With r2SCAN+rVV10, we obtain for the tetragonal P42/nmc phase of Hf<sub>0.5</sub>Zr<sub>0.5</sub>O<sub>2</sub> with Al (12.5% of cation sites) and Ti (6.25% of cation sites), charge-balanced by vacancies on 3.12% of the O sublattice (fully relaxed Hf<sub>13</sub>Zr<sub>13</sub>Al<sub>4</sub>Ti<sub>2</sub>O<sub>62</sub> supercell, one special quasi-random structure) (remark: not checked against measurements) a smallest of the three pseudocubic lattice parameters of 5.024 angstrom, an intermediate pseudocubic lattice parameter of 5.036 angstrom and a longest edge of the pseudocubic cell of 5.190 angstrom.
Calculations on monoclinic (P21/c) ZrO2 with Ge on 6.25% of the cation sites, with the dopants filling adjacent cation planes in turn, normal to the polar phase's c axis (stress-free, Zr30Ge2O64 cell) with HSE06 (remark: not checked against measurements) yield a smallest of the three pseudocubic lattice parameters of 5.131 angstrom, an intermediate pseudocubic lattice parameter of 5.147 angstrom and a longest edge of the pseudocubic cell of 5.354 angstrom.
With r2SCAN, we obtain for ZrO<sub>2</sub> with the monoclinic P21/c crystal structure (-3% biaxial strain relative to the polar phase's (011) plane, lowest-energy orientation for this phase) (remark: not checked against measurements) a smallest of the three pseudocubic lattice parameters of 5.127 angstrom, an intermediate pseudocubic lattice parameter of 5.185 angstrom and a longest edge of the pseudocubic cell of 5.416 angstrom.
With PBEsol, we obtain for Ba-doped tetragonal (P42/nmc) Hf<sub>0.5</sub>Zr<sub>0.5</sub>O<sub>2</sub> with Ba on 3.12% of cation sites and compensating vacancies on 1.56% of O sites (in-plane lattice fixed to the polar phase's (111) plane at 0% biaxial strain, most stable orientation of this phase, one Zr<sub>16</sub>Hf<sub>15</sub>BaO<sub>63</sub> special quasirandom structure) (remark: not checked against measurements; the tetragonal cell is distorted, and is tetragonal only on average) a smallest of the three pseudocubic lattice parameters of 5.100 angstrom, an intermediate pseudocubic lattice parameter of 5.126 angstrom and a longest edge of the pseudocubic cell of 5.144 angstrom.
With PBEsol, we obtain for 3.12 cat.% Ca-doped tetragonal HfO<sub>2</sub> (P42/nmc) with 1.56% compensating plus 1.56% uncompensated vacancies on the O sites (fully relaxed Hf<sub>31</sub>CaO<sub>62</sub> supercell, one special quasi-random structure) (remark: not checked against measurements; the tetragonal cell is distorted, and is tetragonal only on average) a smallest of the three pseudocubic lattice parameters of 5.061 angstrom, an intermediate pseudocubic lattice parameter of 5.070 angstrom and a longest edge of the pseudocubic cell of 5.157 angstrom.
Calculations on 6.25 cat.% Y-doped tetragonal HfO<sub>2</sub> (P42/nmc) with 1.56% compensating plus 1.56% uncompensated vacancies on the O sites (fully relaxed Hf<sub>30</sub>Y<sub>2</sub>O<sub>62</sub> supercell, one special quasi-random structure) with PBEsol (remark: not checked against measurements; the tetragonal cell is distorted, and is tetragonal only on average; the atoms moved further after the cell was relaxed, which leaves some stress) yield a smallest of the three pseudocubic lattice parameters of 5.072 angstrom, an intermediate pseudocubic lattice parameter of 5.086 angstrom and a longest edge of the pseudocubic cell of 5.152 angstrom.
With LDA, we obtain for P21/c ZrO<sub>2</sub> with 6.25% of the cations replaced by Be, charge-balanced by O vacancies at 3.12% site concentration (fully relaxed Zr<sub>30</sub>Be<sub>2</sub>O<sub>62</sub> supercell, one special quasi-random structure) (remark: not checked against measurements) a smallest of the three pseudocubic lattice parameters of 5.101 angstrom, an intermediate pseudocubic lattice parameter of 5.136 angstrom and a longest edge of the pseudocubic cell of 5.274 angstrom.
With r2SCAN+rVV10, we obtain for non-polar orthorhombic (Pbcn) HfO2 with Mg on 3.12% of the cation sites and compensating vacancies on 1.56% of the O sites (clamped to the polar phase's (001) plane at -2% biaxial strain, in its own lowest orientation, one quasi-random Hf31MgO63 cell) (remark: not checked against measurements) a smallest of the three pseudocubic lattice parameters of 4.915 angstrom, an intermediate pseudocubic lattice parameter of 5.118 angstrom and a longest edge of the pseudocubic cell of 5.717 angstrom.